Calculated properties

With DFT-r2SCAN, we obtain for Sc4TiN4 (I4/m) an interband contribution to ε2 at 0.5 eV of 33, an interband contribution to ε2 at 0.75 eV of 20, an interband contribution to ε2 at 1 eV of 28, an interband contribution to ε2 at 1.25 eV of 16, an interband contribution to ε2 at 1.5 eV of 8.1 and an interband contribution to ε2 at 2 eV of 4.2. With r2SCAN+U+rVV10, we obtain for Cu3(TeO3)2F2 (C2/m) a minimum Te–O interatomic distance of 1.83 Å, a minimum Cu–F interatomic distance of 1.91 Å and a minimum Cu–O interatomic distance of 1.91 Å. Calculations on hexagonal IrY6Si2 (P-62m, hexagonal) with DFT-r2SCAN yield a computed band gap with SOC of 0.00 eV. Calculations on orthorhombic IrMg2Y (Pnma, orthorhombic) with DFT-r2SCAN yield a ρλ figure of merit along the worst transport axis of 28.5 ×10⁻¹⁶ Ω m². Calculations on monoclinic C10H8F3NO3S (P21, monoclinic) with r2SCAN+rVV10 yield an average volume per atom of 10 Å³ per atom. Calculations on Li2(SH)(SeH) (Pmc21) with DFT-r2SCAN yield a ΔE_hull of 2 meV per atom, an E_coh per atom of 3.02 eV/atom and a ρ of 2.06 g/cm^3. With r2SCAN+rVV10, we obtain for orthorhombic PuAuRbS3 (Cmcm, orthorhombic) an electron effective mass along a of 2.6 mₑ and a me*[001] of 9.2 mₑ. With DFT-r2SCAN, we obtain for monoclinic In3CuY2 (Cm, monoclinic) a n(Y 4d) per atom summed over filled states of 2.1, a centroid of the occupied Y 4d PDOS (EF = 0) of -1.97 eV, a n(Cu 3d) per atom summed over filled states of 9.7, a centroid of the occupied Cu 3d PDOS (EF = 0) of -3.05 eV, a n(In 5s) per atom summed over filled states of 1.1 and a centroid of the occupied In 5s PDOS (EF = 0) of -6.07 eV. Calculations on W3O8 (Pbam) with DFT-HSE06 yield a magnitude of the largest W magnetic moment within atomic spheres of 0.46 μ_B. With r2SCAN + spin-orbit coupling, we obtain for orthorhombic Ru3Fe (Pmm2, orthorhombic) a magnetocrystalline anisotropy constant of 0.52 MJ/m³ and a magnetocrystalline anisotropy energy of 0.17 meV per magnetic atom. Calculations on tetragonal GaCs2Br5 (I4mm, tetragonal) with r2SCAN+rVV10 yield a conduction-band effective mass of 0.54 mₑ. With r2SCAN+U, we obtain for ZnMnGe2O6 (C2/c) an average volume per atom of 12 Å³ per atom. Calculations on orthorhombic MgBa2Sb2 (Cmc21, orthorhombic) with DFT-HSE06 yield a computed Eg^dir of 1.47 eV, a computed band gap with SOC of 1.04 eV and a computed direct gap Eg,dir with spin-orbit coupling included of 1.29 eV. With DFT-r2SCAN, we obtain for orthorhombic MoErC2 (Pnma, orthorhombic) a volume-normalised absorption cross-section of a small spherical particle in water over 400–700 nm of 14 μm²/μm³ and a volume-normalised absorption cross-section of a small spherical particle in water over 700–1350 nm of 5.8 μm²/μm³. With DFT-r2SCAN, we obtain for orthorhombic AuIrB (Fddd, orthorhombic) a plasma frequency ωp of 3.40 eV, a √⟨v_F²⟩ of 5.78 ×10⁵ m/s, a resistivity–mean free path product (ρλ) of 26.3 ×10⁻¹⁶ Ω m², a ħω_p,min of 2.84 eV, a highest plasma frequency ωp in any direction of 4.26 eV and a best-axis ρλ of 18.2 ×10⁻¹⁶ Ω m². Calculations on triclinic C12H38CuN16O12 (P-1, triclinic) with r2SCAN+rVV10 yield an electron effective mass mn* (density of states) of 13 mₑ, a NC (300 K) of 1.2e+21 per cm³, a separation between the lowest conduction band and the next one of the same spin of 0.72 eV, an exchange splitting between the conduction band minima of the two spin channels of 0.68 eV, a mh* (DOS) of 9.6 mₑ and a 300 K effective density of valence-band states NV of 7.5e+20 per cm³.